Calculated properties

compound & space group & system & functional & remark & result \\
\hline
SrSb & P-62m & temperature: 300 & HSE06 & k-mesh untested & lattice thermal conductivity along the most conductive direction at 300 K from the Boltzmann transport equation with HSE06 2.68 W/(m·K); directionally averaged lattice thermal conductivity κ$_L$ of the isotopically pure crystal at 300 K from the HSE06 phonon BTE 2.61 W/(m·K); lattice thermal conductivity along the a axis at 300 K from the Boltzmann transport equation with HSE06 2.57 W/(m·K); lattice thermal conductivity along the b axis at 300 K from the Boltzmann transport equation with HSE06 2.57 W/(m·K); phonon thermal conductivity along c at 300 K from Boltzmann transport calculations with the HSE06 hybrid functional 2.68 W/(m·K) \\
copper beryllium gallium selenide (CuBeGaSe$_3$) & #8 & - & HSE06 & - & lattice thermal conductivity along the most conductive direction at 300 K from the Boltzmann transport equation with HSE06 10.94 W/(m·K) \\
α-AgGaO$_2$ & #166 & - & HSE06 & - & lattice thermal conductivity along the most conductive direction at 300 K from the Boltzmann transport equation with HSE06 28.34 W/(m·K) \\
lanthanum silver telluride (LaAgTe$_2$) & #156 & - & HSE06 & - & lattice thermal conductivity along the most conductive direction at 300 K from the Boltzmann transport equation with HSE06 1.58 W/(m·K) \\